DFT results

At the r²SCAN level, potassium calcium trifluoride (space group R-3c) shows a net moment of 0.0 μB per atom.

According to r2SCAN+rVV10, B1 N2 Na3 (space group P4_2/mnm) has a net moment of 0.0 μB per atom.

At the r²SCAN level, LaCdSn2 (space group P4/mmm) shows a net moment of 0.0 μB per atom.

According to vdW-DF-cx, AlGeSe (space group R-3m) has a net moment of 0.0 μB per atom.